Computed values

We ran DFT-r2SCAN on AuGeTe (No. 31) and found that its theoretical density is 8.22 g/cm³, its energy above the lowest-energy combination of other phases is 34 meV atom⁻¹, its cohesive energy is 3.23 eV/atom and its DOS at E_F is 0.33 per eV per atom.